Computed values

Formula	System	Theory	Remark	Result
gas-phase reaction Hf(CH3O)3Cp + cyclo[NHSiH2NHSiH2] → Hf(NHSiH2NHSiH2(cyclo[CHCHCHCHCH]))(CH3O)3	second reactant: a molecular model of a silazane ring of two Si; surface modeled: silicon nitride	r²SCAN-D4//ωB97X-D3(BJ)	not checked against measurements; another of the model's groups binds in the highest saddle, which may lie too low; a structure keeps a stray imaginary mode	activation enthalpy at 298 K (from separated reactants, singlet path) 50.5 kJ/mol
the gas-phase reaction Al(CH3)ClI → AlCl + CH3I	-	optB88-vdW//PBE0-D3(BJ)	the same calculation in ωB97M-V missed its lab check on main-group barriers	activation enthalpy at 298 K (one step) 338.9 kJ/mol
gas-phase reaction Al(CH3CH(CH2)CH3)2Br → AlH(CH3CH(CH2)CH3)Br + CH3C(CH2)CH3	-	optB88-vdW//PBE0-D3(BJ)	the same calculation in ωB97M-V missed its lab check on main-group barriers; the saddle lies below the separated products	activation enthalpy at 298 K (one step) 89.9 kJ/mol
gas-phase reaction MoOF4 + Si(OH)(OSiH3)3 → Mo(OSi(OSiH3)3)(OH)F4	second reactant: a molecular model of a lone silanol; surface modeled: silica	ωB97M-V//ωB97X-D3(BJ) (ωB97X-V for some structures)	not checked against measurements	activation enthalpy at 298 K (from separated reactants, singlet path) 85.0 kJ/mol
gas-phase reaction Ta(NEt2)5 + HF → TaF(NEt2)4 + HNEt2	-	PBE0-D3(BJ)	not checked against measurements; the barrier from the reactants' complex may be much higher	activation enthalpy at 298 K (one step, from separated reactants) -1.4 kJ/mol; activation entropy at 298 K and 1 bar (one step, from separated reactants) -155 J/(mol K)
gas-phase reaction Hf(N(CH3)2)3Cp + cyclo[CH2SiH2CH2SiH2] → Hf(CH2SiH2CH2SiH2N(CH3)2)(N(CH3)2)2Cp	second reactant: a molecular model of a carbosilane ring of two Si; surface modeled: a low-k organosilicate	PW6B95-D3(BJ)//ωB97X-D3(BJ)	not checked against measurements; another of the model's groups binds in the highest saddle, which may lie too low	activation enthalpy at 298 K (from separated reactants, singlet path) 28.1 kJ/mol
the gas-phase reaction Nb(OEt)5 + H2 → NbH(OEt)4 + EtOH	-	CCSD(T)//PBE0-D3(BJ)	not checked against measurements; the saddle lies below the separated products	activation enthalpy at 298 K (one step, from separated reactants) 110.1 kJ/mol
gas-phase reaction Zr(OMe)4 + H2O → Zr(OH)(OMe)3 + MeOH	-	ωB97M-V//PBE0-D3(BJ)	not checked against measurements; the saddle lies below the separated products; the reactants first form a complex; the barrier from the reactants' complex may be much higher	activation enthalpy at 298 K (one step, from separated reactants) -7.2 kJ/mol; Gibbs energy of activation at 298 K and 1 bar (one step, from separated reactants) 34 kJ/mol; Gibbs energy of activation at 500 K and 1 bar (one step, from separated reactants) 62 kJ/mol; Gibbs energy of activation at 700 K and 1 bar (one step, from separated reactants) 89 kJ/mol
the gas-phase reaction AsH2(OiPr) → AsH2(OH) + propene	-	ωB97M-V//PBE0-D3(BJ)	not checked against measurements	activation enthalpy at 298 K (one step) 250.5 kJ/mol; Gibbs energy of activation at 298 K and 1 bar (one step) 247 kJ/mol; Gibbs energy of activation at 500 K and 1 bar (one step) 246 kJ/mol; Gibbs energy of activation at 700 K and 1 bar (one step) 244 kJ/mol
gas-phase reaction SiH3Cl + HF → SiH3F + HCl	-	r²SCAN-D4//PBE0-D3(BJ)	not checked against measurements; the barrier from the reactants' complex may be much higher	activation enthalpy at 298 K (one step, from separated reactants) 90.9 kJ/mol
gas-phase reaction AsH2(NEtMe) → AsH3 + MeN=CHMe	-	CCSD(T)//ωB97M-V	not checked against measurements	activation enthalpy at 298 K (one step) 250.0 kJ/mol
oxidative addition reaction RhCl(PF3) + H2O → RhH(OH)Cl(PF3) in the gas phase	-	CCSD(T)//ωB97X-D3(BJ)	the same calculation in ωB97M-V missed its lab check on activation energies; its basis overbinds saddles with such heavy atoms, so the barrier is probably too low	activation enthalpy at 298 K (from separated reactants, triplet path) 127.4 kJ/mol
the gas-phase reaction Si(OEt)4 + HF → SiF(OEt)3 + EtOH	-	PBE0-D3(BJ)	not checked against measurements; the barrier from the reactants' complex may be much higher	activation enthalpy at 298 K (one step, from separated reactants) 48.9 kJ/mol; activation entropy at 298 K and 1 bar (one step, from separated reactants) -149 J/(mol K)
gas-phase reaction GaMe2(OiPr) + NH3 → GaMe2(NH2) + iPrOH	-	ωB97M(2)//PBE0-D3(BJ)	not checked against measurements; the saddle lies below the separated products; the reactants first form a complex; the barrier from the reactants' complex may be much higher	activation enthalpy at 298 K (one step, from separated reactants) -15.7 kJ/mol
the gas-phase reaction WO2F2 + NH3 → WO2F(NH2) + HF	-	ωB97M-V//PBE0-D3(BJ)	not checked against measurements; the barrier from the reactants' complex may be much higher	activation enthalpy at 298 K (one step, from separated reactants) 31.8 kJ/mol; Gibbs energy of activation at 298 K and 1 bar (one step, from separated reactants) 75 kJ/mol; Gibbs energy of activation at 500 K and 1 bar (one step, from separated reactants) 105 kJ/mol; Gibbs energy of activation at 700 K and 1 bar (one step, from separated reactants) 135 kJ/mol
gas-phase reaction AlH2(NEt2) → AlH + HNEt2	-	CCSD(T)//PBE0-D3(BJ)	not checked against measurements	activation enthalpy at 298 K (one step) 272.1 kJ/mol
gas-phase reaction BMe2(NHMe) → BHMe2 + HN=CH2	-	ωB97M-V//PBE0-D3(BJ)	not checked against measurements	activation enthalpy at 298 K (one step) 255.6 kJ/mol; Gibbs energy of activation at 298 K and 1 bar (one step) 259 kJ/mol; Gibbs energy of activation at 500 K and 1 bar (one step) 260 kJ/mol; Gibbs energy of activation at 700 K and 1 bar (one step) 262 kJ/mol
gas-phase reaction MoO2Br2 + cyclo[OSiH2OSiH2OSiH2] → MoO2(OSiH2OSiH2OSiH2Br)Br	second reactant: a molecular model of a siloxane ring of three Si; surface modeled: silica	PBE0-D3(BJ)//ωB97X-D3(BJ)	not checked against measurements	activation enthalpy at 298 K (from separated reactants, singlet path) 79.9 kJ/mol
homogeneous gas-phase silylation step SiH3N(CH3)2 + SiH2Cl2 → CH3N(CH3)SiH2SiHCl2 + H2	-	ωB97M-V//ωB97X-D3(BJ)	not checked against measurements	activation enthalpy at 298 K (from separated reactants, singlet path) 223.2 kJ/mol
gas-phase insertion Si(CH3)3(N(CH3)2) + SiF2 → CH3N(CH3)Si(CH3)2SiF2CH3	-	ωB97M-V//ωB97X-D3(BJ)	this method missed its lab check on activation energies	activation enthalpy at 298 K (from separated reactants, singlet path) 119.6 kJ/mol
gas-phase reaction TaF4(NEtMe) → TaF4(NHMe) + C2H4	-	r²SCAN-D4//PBE0-D3(BJ)	not checked against measurements	activation enthalpy at 298 K (one step) 271.5 kJ/mol
the gas-phase reaction ZrCp2(OtBu)2 → ZrCp2(OH)(OtBu) + Me2C=CH2	-	ωB97M-V//PBE0-D3(BJ)	not checked against measurements	activation enthalpy at 298 K (one step) 252.0 kJ/mol; Gibbs energy of activation at 298 K and 1 bar (one step) 253 kJ/mol; Gibbs energy of activation at 500 K and 1 bar (one step) 253 kJ/mol; Gibbs energy of activation at 700 K and 1 bar (one step) 253 kJ/mol
gas-phase reaction SiH4 + NH3 → SiH3(NH2) + H2	-	ωB97M(2)//PBE0-D3(BJ)	not checked against measurements; the barrier from the reactants' complex may be much higher	activation enthalpy at 298 K (one step, from separated reactants) 179.0 kJ/mol
gas-phase reaction TaF4(OiPr) → TaF4(OH) + propene	-	ωB97M-V//PBE0-D3(BJ)	not checked against measurements	activation enthalpy at 298 K (one step) 178.1 kJ/mol; Gibbs energy of activation at 298 K and 1 bar (one step) 181 kJ/mol; Gibbs energy of activation at 500 K and 1 bar (one step) 182 kJ/mol; Gibbs energy of activation at 700 K and 1 bar (one step) 182 kJ/mol